* wurtzite ZnO (space group P63mc), complex formed by a N dopant on an O site and an Ag dopant on a Zn site, charge +3, spin 1/2, about Cs symmetry, nucleus: Zn with 3 O at 1.89 to 1.90 Å, 2.55 Å from the atom with the most spin: hybrid DFT (HSE06) ⁶⁷Zn quadrupolar coupling constant C_Q 63.5 MHz, nuclear quadrupole coupling asymmetry η 0.03, net unpaired spin inside the atomic Voronoi polyhedron 0.004 electrons, atomic s spin population ρ_s (PAW sphere) -0.001 electrons, d contribution to the site's PAW-sphere spin magnetisation 0.002 electrons